Simulation summary

Within DFT-PBEsol, Lu2InGaO6 (R3) (remark: doubtful) is found to have a hole mass (harmonic mean over directions) of 3.103 m_e.
Within rVV10, GeBi$_{2}$Sb$_{2}$S$_{7}$ (P3m1) is found to have a hole mass (harmonic mean over directions) of 0.405 m_e.
Sr$_{2}$TiSnO$_{6}$ (Fm$\bar{3}$m) ((001) biaxial strain, ε$_{∥}$ = +2%, ε$_{⊥}$ = 0) was studied in DFT-PBEsol (remark: doubtful), where its hole mass (harmonic mean over directions) equals 1.124 m_e.
K$_{2}$PtC$_{2}$ (P$\bar{3}$m1) was studied in PW91 (remark: doubtful), where its hole mass (harmonic mean over directions) equals 0.499 m_e.
InGa$_{6}$AlN$_{8}$ (Cm) (ε = +3% along [100], all other strain components zero) was studied in PBEsol+D3(BJ), where its hole mass (harmonic mean over directions) equals 0.471 m_e.
BaPbTi$_{2}$O$_{6}$ (Amm2) ((001) biaxial strain, ε$_{∥}$ = +1.5%, ε$_{⊥}$ = 0) was studied in DFT-PBEsol (remark: doubtful), where its hole mass (harmonic mean over directions) equals 1.401 m_e.
Within DFT-PBE, Rb$_{3}$K$_{3}$Ag$_{2}$O$_{2}$ (P$\bar{4}$m2) (remark: doubtful: the gap is so narrow that the bands may be inverted) is found to have a hole mass (harmonic mean over directions) of 1.117 m_e.
Within r²SCAN+rVV10, Bi$_{2}$Sb$_{4}$SeTe$_{8}$ (Cm) is found to have a hole mass (harmonic mean over directions) of 0.154 m_e.